First-principles data

bare TiN(100), MoCl5 adsorbed on a full inhibitor layer of p-toluidine (bound by toluidine → C7H8N* + ½ H2; 5.6 per nm²), 1.78 nm² cell / r2SCAN+rVV10 (remark: the adsorbed precursor is ionized, so this holds only at about one per cell) / minimum Mo(molecule)–H(inhibitor) distance: 2.70 Å / elevation of the precursor's Mo above the highest non-hydrogen atom of the undisturbed layer: 3.1 Å / Bader net charge of the adsorbate: -0.68 e